a NiAl bicrystal (CsCl structure type) with Ni atoms replaced by Cu at its Σ9 (221)[1-10] symmetric tilt boundary (1.35 at/nm² of solute) was studied in RPBE (remark: not checked against measurements; a lower structure may exist), where its segregation energy from the same sort of site in bulk NiAl (negative if bound) (most stable site) equals -0.32 eV.